Simulation summary

When ScAsSe [I4/mmm] is calculated with PBEsol (remark: without LO-TO splitting), the highest optical phonon frequency at Γ is 226 cm⁻¹.

We ran r2SCAN+D3(BJ) on Ga₂ZnPd₂Sc [P3̄m1] (in the ScPd₂AgGa₂ lattice) and found that its average DOS within approximately ±0.2 eV of the Fermi level is 0.486 states/eV per atom.

We ran r2SCAN on ordered SrRhGe₀.₅Si₀.₅ [P4mm] and found that its cell length a is 4.112 Å, its cell length c is 8.880 Å, its calculated density is 5.328 g/cm³ and its mean distance to the closest neighbouring atom is 2.674 Å.

When spinel MgGa2O4 [Fd-3m] is calculated with r2SCAN, the lattice thermal conductivity (κxx + κyy + κzz)/3 at room temperature is 24.35 W/m-K and the average lattice thermal conductivity of the isotopically pure crystal at room temperature is 24.64 W/m-K. Experiment gives it a thermal conductivity of 16.26 W/(m K) (spinel, single crystal, 298 K).

We ran HSE06+D3 on Sc₂Se₃ [R3̄m] and found that its calculated min. direct gap is 2.831 eV. Experiment gives Sc2Se3 (Fddd) a band gap of 2.13 eV.

When SnPb₄S₃Se₂ [Imm2] is calculated with HSE06 (remark: doubtful), the CBM effective mass is 0.15 mₑ.

When SnGeSi₄ [P3m1] (-0.8% uniaxial strain parallel to [0001]) is calculated with PET-MAD-S 1.6 (machine-learned potential), the lowest optical phonon frequency at Γ (imaginary shown as negative) is 38.30 cm⁻¹.

When MgZn2SbS4 [I-42m] is calculated with LDA, the average DOS within approximately ±0.2 eV of the Fermi level is 0.735 states/eV per atom.

We ran PET-OMAD-S (machine-learned potential) on SnPb₃STe₃ [R3m] (+1% uniaxial strain parallel to [0001]) (remark: without LO-TO splitting) and found that its highest optical phonon frequency at Γ is 181 cm⁻¹.

When Cu₂Hf₃ [I4/mmm] (under an applied pressure of 4 GPa) is calculated with r2SCAN+SOC, the atomic volume is 17.2 Å³/atom.

When MoTaSi₂P₂ [P4mm] is calculated with BEEF-vdW, the atomic volume is 14.8 Å³/atom.

We ran rVV10 on PtSnTiS₆ [R3] (under an applied pressure of 6 GPa) (remark: without LO-TO splitting) and found that its highest optical phonon frequency at Γ is 331 cm⁻¹.